compound; system; method; remark; result
TiN(111), with a full layer of O in the places of the next N, and H on one O in three, carrying the product of O-H* + Ru(dmbd)(CO)3 → O-Ru(CO)3(dmbd·H)*; reaction Ru(CO)3(dmbd·H)* + H2 → Ru(CO)2(dmbd·H)(H2)* + CO, 0.93 nm² cell, gas at 10 Pa; transition-state theory on rev-vdW-DF2//r2SCAN+rVV10; "not checked against measurements; includes a rearrangement of the surface"; "Arrhenius activation energy for reaction from the adsorbed state (250 °C) 0.70 eV; common logarithm of the forward reaction rate coefficient (per second, from the adsorbed state) at 250 °C 7.2"
pristine W(110); "reaction Mo(MeCp)(CO)2(NO) → Mo(MeCp)(CO)2(NO)* (between the inhibitors; Mo(MeCp)(CO)2(NO) = dicarbonyl(methylcyclopentadienyl)(nitrosyl)molybdenum) at a full inhibitor layer of butanethiol (bound by BuSH → C4H9S* + ½ H2; 6.1 per nm²), less one molecule per cell,, in-plane cell area 1.48 nm², pressure of the gas 10 Pa"; transition-state theory on r2SCAN+rVV10; "not checked against measurements; from a constrained structure, not a true saddle; the reference layer relaxed to a lower form; the top may be a constrained point on the way into the layer; with estimated vibrations"; "Arrhenius activation energy for reaction from the adsorbed state (250 °C) 1.31 eV; lg(A/s⁻¹) for the forward reaction of the adsorbed reactant, T = 250 °C 12.1; common logarithm of the forward reaction rate coefficient (per second, from the adsorbed state) at 250 °C -0.5; log10 kr (reverse reaction, kr in s⁻¹) at 250 °C -14.6; log10 of the reaction probability at 250 °C -13.2"
amorphous HfO2 with 6.7 OH per nm²; "reaction [C6H5N]H* + LaCp3 → [C6H5N]La(C5H5)2* + CpH (LaCp3 = tris(cyclopentadienyl)lanthanum) at a full inhibitor layer of aniline (bound by aniline + OH* → C6H6N* + H2O; 4.2 per nm²), less one molecule per cell,, 1.19 nm² cell, gas at 10 Pa"; transition-state theory on ωB97M-V//r2SCAN+rVV10; "not checked against measurements; one patch of a glass that a learned potential made; with estimated vibrations"; "Arrhenius activation energy for reaction from the adsorbed state (250 °C) 2.10 eV; common logarithm of the forward reaction rate coefficient (per second, from the adsorbed state) at 250 °C -7.1; log10 kr (reverse reaction, kr in s⁻¹) at 250 °C 9.0; log10 of the reaction probability at 250 °C -14.0"
amorphous SiO₂ film surface with an areal OH density of 4.1/nm²; "reaction Mo(CO)6 → Mo(CO)5* + CO at a full inhibitor layer of (dimethylamino)dimethyl(octyl)silane (bound by SiMe2(nOct)(NMe2) + H* → SiC10H23* + C2H7N; 2.8 per nm²), less one molecule per cell,, in-plane cell area 1.45 nm², pressure of the gas 10 Pa"; transition-state theory on r2SCAN+rVV10; "not checked against measurements; one patch of a glass that a learned potential made; the reference layer relaxed to a lower form; the slab has a lower form; with estimated vibrations"; "Arrhenius activation energy for reaction from the adsorbed state (250 °C) 1.48 eV; lg(A/s⁻¹) for the forward reaction of the adsorbed reactant, T = 250 °C 11.9; common logarithm of the forward reaction rate coefficient (per second, from the adsorbed state) at 250 °C -2.4; log10 kr (reverse reaction, kr in s⁻¹) at 250 °C 5.7; Ea for desorption of the gaseous product (Arrhenius, 250 °C) 0.07 eV; log10 of the pre-exponential of the product desorption step in s⁻¹ at 250 °C 13.5"
pristine Cu(111); "reaction HfCp(OMe)3 → Hf(C5H5)(OMe)2* + OMe* (HfCp(OMe)3 = (cyclopentadienyl)trimethoxohafnium) at a full inhibitor layer of acetylacetone (enol) (bound by Hacac → C5H7O2* + ½ H2; 2.7 per nm²), less one molecule per cell,, in-plane cell area 1.48 nm², pressure of the gas 10 Pa"; transition-state theory on optB88-vdW//r2SCAN+rVV10; "not checked against measurements; a lower path may exist; the inhibitors move aside, over an unknown barrier; with estimated vibrations"; "Arrhenius activation energy for reaction from the adsorbed state (250 °C) 0.75 eV; common logarithm of the forward reaction rate coefficient (per second, from the adsorbed state) at 250 °C 5.8; log10 kr (reverse reaction, kr in s⁻¹) at 250 °C 11.7; log10 of the site-normalised forward rate (s⁻¹) at 250 °C, reverse step neglected -3.5"
bare Ru(0001); "reaction Ru(tmm)(CO)3 → C7H5O3Ru* + H* (by C-H scission; Ru(tmm)(CO)3 = tricarbonyl(trimethylenemethane)ruthenium) at a full inhibitor layer of imidazole (bound by imidazole → C3H3N2* + ½ H2; 4.4 per nm²), less one molecule per cell,, 1.57 nm² cell, gas at 10 Pa"; transition-state theory on optB88-vdW//r2SCAN+rVV10; "not checked against measurements; the top may be a constrained point on the way into the layer; with estimated vibrations"; "Arrhenius activation energy for reaction from the adsorbed state (250 °C) 0.75 eV; common logarithm of the forward reaction rate coefficient (per second, from the adsorbed state) at 250 °C 5.3; log10 kr (reverse reaction, kr in s⁻¹) at 250 °C 5.7; log10 of the reaction probability at 250 °C -4.9"